Simulation summary

Task: estimate the transition-state theory on r2SCAN+rVV10 (no better than guessing on published processes) result for the initial uptake of MoO2Cl2 with no inhibitor on wurtzite CoO(0001) with 5.7 bridging OH per nm² (a model of cobalt's native oxide) versus amorphous HfO2 with 6.7 OH per nm² (precursor at 10 Pa) (remark: this method missed its lab check on sticking probabilities; first steps on ideal surfaces, not a film's selectivity; one patch of a glass that a learned potential made; this approach missed its lab check on selectivity; uptake on oxidised Co may be too high).
Answer: log₁₀(r(oxidised Co)/r(HfO2)), T = 250 °C 0.0, log₁₀(r(oxidised Co)/r(HfO2)), T = 400 °C 0.0 and log₁₀(r(oxidised Co)/r(HfO2)), T = 550 °C 0.0